DFT results

Q: What does r2SCAN+rVV10 give for wolframite-type InNbO4(010) with a cubic Cu3VS4(110) overlayer, coincidence cell 2?
A: The work of separation per unit area is 0.771 J/m2, the shortest nearest-neighbor distance across the interface is 1.92 angstrom and the interface dipole potential step ΔV is 1.04 eV.

Q: What does r2SCAN+rVV10 give for tetragonal CuAlSe2(110) with a face-centered cubic Pt(110) overlayer (remark: this method failed a lab check: work of separation)?
A: The work of separation per unit area is 2.38 J/m2.

Task: estimate the r2SCAN+rVV10 result for bilayer Au2Se3O10.
Answer: separation energy per unit area 0.389 J/m2, interlayer shear stiffness 33.0 GPa/nm and vertical separation Δz from the lower layer's top atom to the upper layer's bottom atom 0.291 angstrom

Task: estimate the r2SCAN+rVV10 result for cubic MgAl2O4(110) with a cubic SrN2O6(110) overlayer, coincidence cell 2.
Answer: work of separation per unit area 0.944 J/m2, shortest nearest-neighbor distance across the interface 1.87 angstrom and interface dipole potential step ΔV 0.314 eV

Task: estimate the r2SCAN+rVV10 result for tetragonal InGaAs2(100) [zincblende (110)] with a tetragonal RuIn3(101) overlayer.
Answer: work of separation per unit area 1.37 J/m2, shortest nearest-neighbor distance across the interface 2.62 angstrom and interface dipole potential step ΔV -0.597 eV

Q: What does r2SCAN+rVV10 give for α-GaGeTe(0001) with a tetragonal Ba2Nb5O9(001) overlayer (remark: this method failed a lab check: work of separation)?
A: The work of separation per unit area is 0.638 J/m2.

Task: estimate the r2SCAN+rVV10 result for monoclinic BaTi2O5(10-1) with a cubic PbTiO3(110) overlayer.
Answer: work of separation per unit area 1.99 J/m2, shortest nearest-neighbor distance across the interface 1.91 angstrom and interface dipole potential step ΔV 0.554 eV

Q: What does r2SCAN+rVV10 give for Ag(001) on SrF2(111) (fluorite structure) (remark: this method failed a lab check: a work of adhesion's change between two substrates)?
A: The interface separation energy is 0.430 J/m2, the work of adhesion (lesser of the work of separation and twice the metal surface energy) is 0.431 J/m2 and the wetting angle is 132 °.